DFT results

NbMoS3Se, 2D sheet, uniaxially strained by -0.75% along a shortest lattice vector by rev-vdW-DF2 → calculated bandgap 0.00 eV
monoclinic InAlO3 in Cc, uniaxial strain ε = +3% along [010] by DFT-PBE → elastic strain energy 3.566 meV atom⁻¹, uniaxial stress (+ tensile, − compressive) 2.590 GPa
RhCuAl2 in P4/mmm by DFT (r2SCAN) → near-Fermi-level density of states (DOS, window half-width ≈ 0.2 eV) 0.282 states/eV per atom, ⟨v_F⟩ 7.385 10⁵ m/s
CTiO4 in F-43m by MACE-MPA-0 (machine-learned potential) → aggregate compressional wave velocity V_P 8.903 km s⁻¹, transverse elastic wave velocity in the polycrystal 3.522 km s⁻¹, elastic-constant Debye temperature T_D 467.1 K
monoclinic ordered W0.25Mo0.75N in P2/m by DFT-PBE → unit cell dimension a 4.950 Å, lattice parameter b 2.860 Å, lattice constant c 5.719 Å, density ρ 10.82 g/cm3, average nearest-neighbor distance 2.177 Å, β angle of the conventional unit cell 90.03 degrees
Cd2SeTe in P3m1, +3% biaxial strain in the (0001) plane by hybrid DFT (HSE06) → calculated lowest direct bandgap 1.060 eV
tetragonal ordered Hf0.5Zr0.5CuSi2 in P4mm, +2% biaxial strain parallel to (001) by DFT-PBE → unit cell dimension a 3.774 Å, lattice constant c 8.873 Å, density ρ 6.691 g/cm3, average nearest-neighbor distance 2.580 Å, smallest first-neighbour distance of hafnium 2.781 Å, maximum distance from Hf to its first-shell neighbors 2.988 Å
hexagonal ordered W0.25Mo0.75O2 in P-6m2 by r2SCAN+rVV10 → average electron effective mass 0.64 m₀